intermetallic VAu [No. 129] by r2SCAN+SOC → magnetic moment per atom 0.44 μ_B/atom
cesium erbium sulfide (CsErS2) [No. 166], -2.4% isotropic strain within the (0001) plane by LDA+U → magnetic moment per atom 0.75 μ_B/atom
CoZn [Pm-3m] by r2SCAN+SOC (remark: doubtful) → magnetic moment per atom 0.52 μ_B/atom
FeC2N2SeS [No. 8] by OFR2 (remark: not the ground state) → magnetic moment per atom 0.57 μ_B/atom
titanium vanadium chromium nitride (Ti3V2CrN6) [No. 12] by HSE06 → magnetic moment per atom 0.43 μ_B/atom
intermetallic CrCo2 [No. 71] by r2SCAN → magnetic moment per atom 0.72 μ_B/atom
MnAu2 [I4/mmm] by HISS → magnetic moment per atom 1.50 μ_B/atom [experimental value: saturation moment per atom = 1.16 μB (tetragonal, in a saturating field, field-induced ferromagnetic state, extrapolated to infinite field and 0 K, magnetization)]
Ni2SiO4 [Fd-3m], +1.6% biaxial strain in the (110) plane, other dimensions held by r2SCAN → magnetic moment per atom 0.57 μ_B/atom
Fe3GaSi2 [P6/mmm], +1.6% biaxial strain in the (0001) plane by TM → magnetic moment per atom 0.00 μ_B/atom
Sr2IrRuFe2Ge4 [No. 21] by optB88-vdW → magnetic moment per atom 0.24 μ_B/atom
lanthanum iron fluoride (LaFeF6) [No. 225], -1.6% isotropic strain within the (110) plane by CAM-B3LYP → magnetic moment per atom 0.62 μ_B/atom
Mn2InSbO6 [No. 146], fixed Mg2InSbO6 cell by TASK → magnetic moment per atom 1.00 μ_B/atom